DFT results

A surface Ni atom (bonded to 6 Al and 4 Ni, and to Si of the adsorbate; 0.1 Å below the adsorbate-free surface's top heavy atom; one of 2 alike) beside intact adsorbed SiF2 on bare NiAl(110) surface (adsorbed at a surface density of 1.08 × 10¹⁴ per cm²) was studied in r2SCAN ΔSCF on r2SCAN+rVV10 geometries (remark: its lab check passed, but had no case like this), where its Fermi-referenced Ni 2p3/2 XPS binding energy calibrated to a single measured peak equals 853.20 eV, its Ni 2p3/2 binding energy shift relative to the substrate peak equals 0.32 eV, its Ni 2p3/2 XPS shift due to initial-state effects, measured from the substrate's own peak equals 0.30 eV and its core-hole screening contribution to the Ni 2p3/2 BE shift relative to the substrate signal equals 0.02 eV.

A surface Ni atom (bonded to 4 Si, and to C of the adsorbate; level with the adsorbate-free surface's top heavy atom) beside reacted CF3COOH (split into OH (on Si) and C2F3O (on Ni and Si)) on bare NiSi (010) substrate (Pnma axes, b < a, c) (adsorbed at a surface density of 0.89 × 10¹⁴ per cm²) was studied in PBEsol ΔSCF on r2SCAN+rVV10 geometries (remark: its lab check passed, but had no case like this; the thin slab distorts; the surface is metastable, as it has a lower form; its calibration, in a metal, may not carry over; other products may be lower), where its Fermi-referenced Ni 2p3/2 XPS binding energy calibrated to a single measured peak equals 852.99 eV.